Computed values

With r²SCAN+rVV10, we obtain for N-covered NiAl(110) at a coverage of 8.7 N atoms/nm², starting from the clean surface (0.92 nm^2 surface supercell) (remark: a rebuilt layer, which a real surface needn't reach; from a provisional projection; r2SCAN+rVV10's magnetism here may be an artefact; this coverage is unstable against its neighbours, or a lower structure was missed) an initial mean ICOHP of intact Al–Ni backbonds, surface Al later bonded to 2 added N of -1.40 eV and an average Al-Ni back-bond ICOHP after surface modification (unbroken bonds, surface Al with 2 added N) of -1.13 eV.